DFT results

At the r2SCAN level, a neutral O vacancy (site 2 of 4) in MgZrNb2O8 in C2 (24-atom cell, from the pure elements) shows a formation energy of 5.6 eV.
At the r²SCAN+rVV10 level, a neutral native O interstitial in MnBaS2O8 in P321, #150 (36-atom cell, from the pure elements) (remark: doubtful: it includes the strain energy of another functional's geometry) shows a formation energy of 2.0 eV.
According to HSE06, a neutral Sn-site vacancy (4-fold site) in Sn3AuPd4Ba2 in P-4m2, #115 (40-atom cell, from the pure elements) (remark: doubtful: it includes the strain energy of another functional's geometry) has a formation energy of 1.4 eV.
According to r2SCAN, a neutral P-site vacancy (site 4 of 5) in In7P5Sb2 in R3m, #160 (42-atom cell, from the pure elements) (remark: doubtful) has a formation energy of 2.7 eV.
At the BEEF-vdW level, a neutral B interstitial in MgCu9In2 in C2/m (36-atom cell, from the pure elements) (remark: doubtful: it includes the strain energy of another functional's geometry) shows a formation energy of 1.8 eV.
According to PET-OMat-S (machine-learned potential), a neutral S-site vacancy (site 1 of 4) in VW3S4Se4 in P3m1, #156 (36-atom cell, from the pure elements) (remark: doubtful: it includes the strain energy of another functional's geometry) has a formation energy of 3.2 eV.
At the PBEsol level, a neutral Ag-site vacancy (5-fold site) in Ag4Sr in I4/mmm, #139 (25-atom cell, Ag-rich) shows a formation energy of 0.6 eV.
At the r2SCAN level, a neutral S-site vacancy (site 4 of 4) in AgS2 in Cc, #9 (36-atom cell, S-rich) shows a formation energy of 0.5 eV.
At the MACE-MPA-0 (machine-learned potential) level, neutral Zn on the Pt site in Zn4Cu3Pt in Pmma, #51 (32-atom cell, from the pure elements) shows a formation energy of 1.2 eV.
According to LDA, a neutral He interstitial in RbC in Pnma (32-atom cell, Rb-rich) (remark: doubtful: it includes the strain energy of another functional's geometry) has a formation energy of 0.1 eV.
According to TM, a neutral S vacancy in Y2TeS in P63/mmc (32-atom cell, from the pure elements) (remark: doubtful: it includes the strain energy of another functional's geometry) has a formation energy of 5.0 eV.
According to LDA, a neutral Nb-site vacancy (site 2 of 3) in Nb3Hf5CN7 in Pm, #6 (32-atom cell, from the pure elements) (remark: doubtful: it includes the strain energy of another functional's geometry) has a formation energy of 2.8 eV.
At the MACE-MPA-0 (machine-learned potential) level, a neutral Co-site vacancy in Pt2CoZr in P4/mmm, #123 (32-atom cell, from the pure elements) shows a formation energy of 0.8 eV.
According to vdW-DF2, a neutral native Ca interstitial in Ba2Ca2PBiO in I4mm, #107 (35-atom cell, from the pure elements) (remark: doubtful: it includes the strain energy of another functional's geometry) has a formation energy of 2.9 eV.
According to r²SCAN+D4, a neutral Na vacancy in a sheet of NaAlP2Se6 (40-atom cell, from the pure elements) (remark: doubtful: it includes the strain energy of another functional's geometry) has a formation energy of 3.5 eV.
According to SevenNet-l3i5 (machine-learned potential), a neutral Ti vacancy (site 1 of 2) in ZrTi2VS8 in P-1 (36-atom cell, from the pure elements) has a formation energy of 5.3 eV.
At the r2SCAN level, a neutral H interstitial in Ni in R-3m (27-atom cell, from the pure elements) shows a formation energy of 0.2 eV.
According to PBEsol, neutral O in an interstitial position in In3CuCa3Si2 in P31m, #157 (27-atom cell, from the pure elements) has a formation energy of -3.5 eV.
At the r²SCAN+rVV10 level, a neutral K-site vacancy in CoBaKH6 in F-43m, #216 (36-atom cell, from the pure elements) shows a formation energy of 3.6 eV.
At the SevenNet-0 (machine-learned potential) level, a neutral Cr-site vacancy in AlCr in Fd-3m, #227 (32-atom cell, Cr-rich) shows a formation energy of 1.1 eV.
According to HSE06, a neutral Pt-site vacancy (site 4 of 4) in Pt7HfCa2P3 in I-4m2, #119 (26-atom cell, from the pure elements) (remark: doubtful: it includes the strain energy of another functional's geometry) has a formation energy of 2.0 eV.
According to PET-OMat-S (machine-learned potential), a neutral Se-site vacancy (next to 4 Cd) in HgCd4S2Se3 in Cm, #8 (30-atom cell, from the pure elements) has a formation energy of 2.7 eV.
At the LDA level, a neutral Sc-site vacancy in Ag4HfSc in P4/mmm, #123 (24-atom cell, from the pure elements) (remark: doubtful: it includes the strain energy of another functional's geometry) shows a formation energy of 3.2 eV.
According to r2SCAN, a neutral native Fe interstitial in Fe9O10 in P-1, #2 (38-atom cell, Fe-rich) (remark: not the ground state; doubtful) has a formation energy of 1.3 eV.
According to HSE06, a neutral Te interstitial in BeZnTe2 in P3m1 (36-atom cell, from the pure elements) has a formation energy of 2.7 eV.
At the mBEEF level, a neutral Ru-site vacancy in RuNbK2O6 in Fm-3m, #225 (40-atom cell, from the pure elements) (remark: doubtful: it includes the strain energy of another functional's geometry) shows a formation energy of 9.0 eV.
According to r²SCAN+rVV10, a neutral Pt vacancy (site 1 of 2) in TiSnPt2S8 in P3m1 (36-atom cell, from the pure elements) has a formation energy of 5.0 eV.
At the rVV10 level, a neutral H-site vacancy (site 3 of 3) in LiH3NI in P2_1, #4 (24-atom cell, from the pure elements) shows a formation energy of 2.5 eV.
At the HSE06 level, a neutral Zr-site vacancy (5-fold site) in Zr5Sb3 in P6_3/mcm, #193 (32-atom cell, Zr-rich) (remark: doubtful: it includes the strain energy of another functional's geometry) shows a formation energy of 1.2 eV.
At the LDA level, a neutral Sc-on-Ba antisite in BaScP in P4/nmm (24-atom cell, from the pure elements) (remark: doubtful: it includes the strain energy of another functional's geometry) shows a formation energy of 1.5 eV.
At the PET-OMAD-S (machine-learned potential) level, a neutral Hf-site vacancy in Hf4GeSi in I422, #97 (24-atom cell, from the pure elements) shows a formation energy of 3.3 eV.
According to PBEsol, a neutral P-on-Co antisite in SrCo2GeP in I4mm (25-atom cell, from the pure elements) has a formation energy of 1.7 eV.